Formula & Space group & Theory & Resistivity–mean free path product along the worst axis [×10⁻¹⁶ Ω m²] \\
\hline
La5Mg4Ag4 & I4/m, #87 & r2SCAN meta-GGA & 25.5 \\
Ni5GaTe2 & I4/mmm, #139 & r²SCAN+rVV10 & 108 \\
SrCu9Si2 & I41/amd & r2SCAN meta-GGA & 16.0 \\
Hf3RuCu2 & P4/mmm, #123 & r2SCAN meta-GGA & 44.7 \\